Compound & System & Method & Remark & Result \\
\hline
amorphous Zr2Al2O7 & Nb on Zr's site, mean over sites, Fermi level at the valence band's top, against bcc Nb and ω-Zr & r2SCAN meta-GGA & the same calculation in HSE06 failed its lab check; a learned potential made the glass & E_form for charge state +1 0.16 eV; E_form for charge state 0 3.16 eV; E_form for charge state -1 6.84 eV \\
a-Ge35Te17Se48 & - & r2SCAN+rVV10 & a learned potential made the glass; its conductivities tend to be high & Cahill-Pohl minimum thermal conductivity at room temperature 0.28 W/(m·K); high-temperature amorphous limit of thermal conductivity (Cahill–Pohl) 0.28 W/(m·K); longitudinal sound speed cL 2.37 km s⁻¹; vT 1.30 km s⁻¹ \\
amorphous In49Ga32Mg12Zn7 oxide & - & r2SCAN+rVV10 & a learned potential made the glass & average Born effective charge of Ga 2.90 e; average Born effective charge of In 3.22 e; average Born effective charge of Mg 2.08 e; average Born effective charge of O -2.07 e; average Born effective charge of Zn 2.16 e \\
a-Zr33.33O66.67 (at.%) & substitutional Se impurity at the O site, site average, EF = 0 at the valence band edge, reference phases: Se (trigonal), O2 molecule & r2SCAN meta-GGA & the same calculation in HSE06 failed its lab check; a learned potential made the glass & E_form for charge state +2 1.71 eV; E_form for charge state +1 3.60 eV; E_form for charge state 0 4.82 eV; E_form for charge state -1 8.54 eV \\
a-Si33.33O66.67 (at.%) & substitutional Cd impurity at the Si site, averaged over sites & HSE06 hybrid DFT & this method failed its lab check; a learned potential made the glass; HSE06 spreads holes too much in silica & (0/−) CTL above the VBM 3.49 eV; (0/−) CTL below the CBM 4.01 eV; (−/2−) CTL above the VBM 3.94 eV; (−/2−) CTL below the CBM 3.55 eV \\
a-Sn10Sb14Te76 & - & r2SCAN+rVV10 & a learned potential made the glass; this method failed its lab check; its conductivities tend to be low & kAF (T = 600 K) 0.160 W/(m·K) \\
amorphous Zr79Si8B13 alloy & - & r2SCAN meta-GGA & a learned potential made the glass & ρ (Kubo-Greenwood, 300 K) 179 uOhm cm \\
a-(La2O3)0.681(SiO2)0.319 & - & r2SCAN+rVV10 & a learned potential made the glass & phonon heat capacity Cv(500 K) in the harmonic approximation 0.410 kJ/(kg K); phonon heat capacity Cv(600 K) in the harmonic approximation 0.421 kJ/(kg K) \\